| Compound | Symmetry | System | Theory | Remark | Result | measured |
|---|---|---|---|---|---|---|
| rutile SnO2 | - | Ga at the Sn position, lowest-energy configuration for each charge state | DD-r2SCAN | not checked against measurements | transition level above valence band (0/-1) 1.32 eV; pressure coefficient of the transition level's height above the valence band (0/-1) -6 meV/GPa; pressure coefficient of the transition level's depth below the conduction band (0/-1) 59 meV/GPa | - |
| rock-salt MgO | - | Au at the Mg position, lowest-energy configuration for each charge state | r²SCAN | not checked against measurements | transition level above valence band (0/-1) 2.75 eV; pressure coefficient of the transition level's height above the valence band (0/-1) 26 meV/GPa; pressure coefficient of the transition level's depth below the conduction band (0/-1) 35 meV/GPa | - |
| Se adatom, S side, on free-standing monolayer Janus 2H-WSSe | - | - | r2SCAN+rVV10 + spin-orbit coupling | such values missed their lab check | transition level above valence band (0/-1) 1.96 eV; transition level below conduction band (0/-1) -0.38 eV; transition level relative to the vacuum level (0/-1) -3.47 eV | - |
| c-In2O3 | - | S at the O position, M_tot = 1 μ_B at q = +1, M_tot = 0 μ_B at q = 0 | HISS | one charge is never the lowest (negative U); this method missed its lab check | transition level above valence band (+1/0) 1.36 eV; transition level below conduction band (+1/0) 2.19 eV | - |
| vacancy on the S site of free-standing puckered single-layer SnS | - | - | HSE | an unsure charge correction; such values missed their lab check | transition level above valence band (+2/+1) 0.73 eV; transition level below conduction band (+2/+1) 1.50 eV; transition level relative to the vacuum level (+2/+1) -4.48 eV; transition level above valence band (-1/-2) 2.03 eV; transition level below conduction band (-1/-2) 0.21 eV; transition level relative to the vacuum level (-1/-2) -3.19 eV | - |
| 2H-WS2 | P63/mmc | interstitial P | DD-RSH-CAM | a lower state may be missing; this method missed its lab check | transition level above valence band (0/-1) 0.20 eV; transition level below conduction band (0/-1) 1.42 eV | - |
| dysprosium oxide (Dy2O3) | Ia-3 | Al at the Dy position, Wyckoff 8a site, 6-fold coordinated by O, mean neighbour distance 2.28 Å | r2SCAN with HSE06 band edges + a polaron self-interaction correction | the host's gap may be too narrow; the carriers probably lie mostly on the host's atoms; 4f levels left out | transition level above valence band (+1/0) 1.05 eV; transition level below conduction band (+1/0) 4.41 eV | - |
| tetragonal BaTiO3 | P4mm | Y on Ba's site | DD-RSH-CAM | the perfect host is probably unstable at 0 K; this method missed its lab check | transition level above valence band (+1/0) 3.65 eV; transition level below conduction band (+1/0) 0.70 eV | - |
| diamond-cubic Ge | Fd-3m | interstitial Ti, net spin 2 μB at charge +2 and 3 μB at charge +1 | r²SCAN | one charge would lose its carrier to a band; this method missed its lab check | transition level above valence band (+2/+1) -0.05 eV; transition level below conduction band (+2/+1) 0.50 eV | - |
| In-substitutional Bi in freestanding ML InSe | - | - | rev-vdW-DF2 | such values missed their lab check | transition level above valence band (+2/+1) -0.36 eV; transition level below conduction band (+2/+1) 1.82 eV; transition level relative to the vacuum level (+2/+1) -6.52 eV; transition level above valence band (+1/0) 0.16 eV; transition level below conduction band (+1/0) 1.30 eV; transition level relative to the vacuum level (+1/0) -5.99 eV | - |
| zinc-blende GaSb | F-43m | interstitial B | HSE | an unsure finite-size correction; a lower state may be missing; the guest may have taken a host atom's site; spin-orbit coupling matters here, and is left out; this method missed its lab check | transition level above valence band (+1/-1) 0.58 eV; transition level below conduction band (+1/-1) 0.30 eV | - |
| hafnium zirconium oxide (HfZrO4) | Cmmm | interstitial W | DD-RSH-CAM | a lower state may be missing; spin-orbit coupling matters here, and is left out; less sure for a partly filled d or f shell; the carriers may be the host's own; a charge may not be stable; this method missed its lab check | transition level above valence band (-2/-4) 5.81 eV; transition level below conduction band (-2/-4) 0.64 eV | - |
| diamond cubic Si | - | interstitial Nb, lowest-energy configuration for each charge state | DD-r2SCAN | the spin is unsure | transition level above valence band (+2/+1) 0.19 eV; pressure coefficient of the transition level's height above the valence band (+2/+1) -15 meV/GPa; pressure coefficient of the transition level's depth below the conduction band (+2/+1) -2 meV/GPa | Si (Fd-3m): defect level above the valence band 0.18 eV (single crystal, for Nb, double donor, interstitial, DLTS) |
| beta-MoSi2 | - | P at the Si position | HSE06 + a hydrogenic model with r2SCAN's band mass | an unsure finite-size correction; this method missed its lab check | transition level above valence band (+1/0) 0.54 eV; transition level below conduction band (+1/0) 0.00 eV | - |
| rutile GeO2 | - | interstitial Ta | r2SCAN with HSE06 band edges | a lower state may be missing; spin-orbit coupling matters here, and is left out; less sure for a partly filled d or f shell; an unsure finite-size correction; the host's gap may be too narrow | transition level above valence band (+5/+3) 2.01 eV; transition level below conduction band (+5/+3) 1.75 eV; transition level above valence band (+3/+1) 3.40 eV; transition level below conduction band (+3/+1) 0.36 eV | - |
| cadmoselite (CdSe) | - | Ta at the Cd position | r2SCAN+rVV10 with HSE06 band edges | spin-orbit coupling matters here, and is left out; less sure for a partly filled d or f shell | transition level above valence band (+2/+1) 1.05 eV; transition level below conduction band (+2/+1) 0.53 eV | - |